Calculated properties

a-InGaZnO₄ at a low density of 5.24 g/cm³, O atom (bonded to 1 In, 1 Ga and 1 Zn; 3.87 Å from the defect) at interstitial H (charge -1; as H on metal; nearest metals In at 1.8 Å, In at 2.9 Å, Zn at 3.3 Å, In at 3.4 Å and Zn at 3.5 Å) | DFT (r2SCAN) (remark: not checked against measurements; a learned potential made the glass; usually not the lowest form at this charge; without the cell's charged background, about 0.2 eV higher per unit of positive charge; with the core hole its sign may differ) | O 1s binding energy shift in the initial-state approximation, relative to the O mean in the pristine film -0.51 eV | change in the atom's initial-state O 1s binding energy on introducing the defect -0.20 eV